DFT results

formula	case	functional	remark	log10 of the ratio of the uptake rate on Cu(111) to that on SiO2 at 150 °C	log10 of the ratio of the uptake rate on Cu(111) to that on SiO2 at 250 °C	log10 of the ratio of the uptake rate on Cu(111) to that on SiO2 at 350 °C
bare Cu(111) vs. a-SiO2 (4.1 OH/nm²)	initial uptake of (diisopropylamino)silane after the inhibitor aniline (100 Pa; a full layer wherever it stays), p_precursor = 10 Pa	transition-state theory on rev-vdW-DF2//r²SCAN+rVV10 (no better than guessing on published processes)	this method missed its lab check on sticking probabilities; first steps on ideal surfaces, not a film's selectivity; one patch of a glass that a learned potential made; the reference surface relaxed to a lower form; the slab has a lower form; this approach missed its lab check on selectivity; uptake on Cu(111) is rough	0.1	1.0	1.9